DFT results

1. amorphous ZrSiO4, reaction Si-O + H2 → Si-H + H-O of one molecule with one Si-O bond, at one 1.65 Å bond picked as typical, with the attacked Si bonded to 4 O, and the leaving O to 1 Si and 2 Zr at angles of 98° and 139° to the bond: PBE0-D3(BJ) on r²SCAN+rVV10 geometries (remark: barely checked against measurements; a learned potential made the glass; probably about 0.2 eV too low, to judge by coupled cluster on molecules; the search is unsure in glasses with a metal; the attacked bond doesn't fully break) E(TS) − E(free molecule) − E(empty glass) 2.48 eV
2. amorphous-phase GeSe2, reaction Se-Se + CH3OH → Se-OCH3 + H-Se of one molecule with one Se-Se bond, lowest of all such bonds tested: r²SCAN on r²SCAN+rVV10 geometries (remark: barely checked against measurements; a learned potential made the glass; probably about 0.2 eV too low, to judge by coupled cluster on molecules; a higher saddle may lie on the way) E(TS) − E(free molecule) − E(empty glass) 1.68 eV